When a regular Si-Si bond near the interface of SiO2 on relaxed Si0.5Ge0.5(001) (0.7 Å into the Si0.5Ge0.5 from interface 2, at a site bonded to 1 Ge + 1 O + 2 Si) is calculated with TASK (remark: one site in one model; shallow levels aren't counted), the stable charge across the gap of Si0.5Ge0.5 is 0.00 e.